Simulation summary

Si(110) slab with one H adsorbed on each Si atom of the top layer, reaction Si-H* + Ge2H6 → Si-GeH2(GeH3)* + H2, in-plane cell area 1.25 nm² by HSE06-D3(BJ)//r2SCAN+rVV10 (remark: r2SCAN+rVV10 missed its lab check on barriers; a lower path may exist) -> activation barrier (from the adsorbed state) 2.56 eV, transition-state energy (relative to the separated reactants) 2.19 eV
bare (100) face of TiN, reaction Hf(OtBu)4 → C16H35HfO4* + H* (by C-H scission, with the H going to the surface's N; Hf(OtBu)4 = tetrakis(tert-butoxo)hafnium), in-plane cell area 1.78 nm² by r2SCAN+rVV10 (remark: this method missed its lab check on barriers) -> activation barrier (from the adsorbed state) 1.33 eV, transition-state energy (relative to the separated reactants) -2.39 eV
amorphous HfO2 with 6.7 OH per nm², reaction Ge2H6 → Ge2H5* + H* (with the H going to the surface's O), 1.19 nm² cell by ωB97M-V//r2SCAN+rVV10 (remark: r2SCAN+rVV10 missed its lab check on barriers; one patch of a glass that a learned potential made; other bonds change too) -> activation barrier (from the adsorbed state) 0.84 eV, transition-state energy (relative to the separated reactants) 0.16 eV
clean tungsten (110) surface, reaction CHO2* + H2 → HCOOH + H* at a full inhibitor layer of HCOOH (bound by HCOOH → CHO2* + ½ H2; 7.4 per nm²), in-plane cell area 1.48 nm² by rev-vdW-DF2//r2SCAN+rVV10 (remark: r2SCAN+rVV10 missed its lab check on layers' densities and losses; a higher saddle may lie on the way) -> activation barrier (from the adsorbed state) 0.96 eV, transition-state energy (relative to the separated reactants) 0.87 eV